| Compound | Space group | Functional | Remark | net magnetization [μ_B/atom] |
|---|---|---|---|---|
| Ag2AlHf2ScSe8 | P2221, No. 17 | DFT-HSE06 | - | 0.00 |
| OSc4 | P63/mmc, No. 194 | DFT-PBEsol | - | 0.00 |
| FeGa2Pt4 | Ibam, No. 72 | DFT-r2SCAN | - | 0.00 |
| Bi12Cu12EuS36Sr11 | Pm, No. 6 | DFT-r2SCAN | the magnetic order is undecided | 0.10 |
| Pd2Pt4Au3 | Immm | DFT-r2SCAN | the magnetic order is undecided | 0.09 |
| BeH2SiSr2 | P63/mmc, No. 194 | r2SCAN+rVV10 | - | 0.00 |
| Cu4Ga6InNbNi4 | P-43m, No. 215 | r2SCAN+rVV10 | - | 0.00 |
| BiO6Sr2Ta | P21/c, No. 14 | DFT-HSE06 | - | 0.00 |
| RuZn3 | I4/mmm, No. 139 | DFT-r2SCAN | - | 0.12 |
| TaTe4 | P4/ncc | r2SCAN+rVV10 | - | 0.00 |
| Al3CsGeIr4 | P4/nmm, No. 129 | r2SCAN+rVV10 | - | 0.00 |
| CaCl6Hg2 | P42/mnm, No. 136 | r2SCAN+rVV10 | - | 0.00 |
| BO4V | I-4, No. 82 | r2SCAN+rVV10 | - | 0.00 |
| Ba2Cu5Si2 | C2/m, No. 12 | DFT-r2SCAN | - | 0.00 |
| Ba2Ni7S2Sb8Sc8 | P-4m2, No. 115 | DFT-PBEsol | - | 0.00 |
| AsBa4Mo3O16 | C2, No. 5 | DFT-r2SCAN | the magnetic order is undecided | 0.04 |
| cadmium iodide | Ibam, No. 72 | HSE06+D3 | - | 0.00 |
| As2Ge17Sn | I-4, No. 82 | r2SCAN+rVV10 | - | 0.00 |
| AsLaO9W2 | C2/c, No. 15 | DFT-r2SCAN | - | 0.00 |
| MgUZr22O24N16 | Pm | r2SCANh | - | 0.00 |
| 1T'-tungsten ditelluride | P21/m, No. 11 | r2SCAN+rVV10 | - | 0.00 |
| AlAs4CsSi3 | P2, No. 3 | DFT-r2SCAN | - | 0.00 |
| AlOs4ScTaTi | P4/mmm, No. 123 | DFT-PBEsol | - | 0.00 |
| La3Sn2 | P4/mbm | DFT-r2SCAN | - | 0.17 |